{"compound": "Cu2PdAsSe4", "space_group": "I-4", "method": "r²SCAN", "unscreened free-electron (Drude) plasma energy [eV]": 2.97, "smallest principal Drude plasma energy ħω_p [eV]": 2.91, "energy of the lowest plasmon mode [eV]": 17.00, "total solar absorptance of an opaque surface [%]": 56, "T_lum (film thickness 10 nm) [%]": 43, "hyperbolic bandwidth [eV]": 0.00}
{"compound": "Ba5La", "space_group": "Cm", "method": "r²SCAN", "(ρλ)_max (worst transport axis) [×10⁻¹⁶ Ω m²]": 122, "transport spin polarization Pt [%]": 2}